Calculated properties

Cd3 Mg1 S2 Te2 in Pm by HISS+SOC -> mean atomic volume 29 Å^3/atom